crystal  space group  functional  result
CuAl3P2Te2  P-4m2, no. 115  GGA-PBEsol  volume 23.4 Å³/atom
strontium calcium mercury fluoride (SrCaHgF6)  Imm2, no. 44  SevenNet-0 (machine-learned potential)  highest phonon frequency at q = 0 for the cell used in the calculation 353.9 1/cm; enthalpy of mixing ΔH_mix from the Immm end members Ca2HgF6 and Sr2HgF6 5.056 meV per atom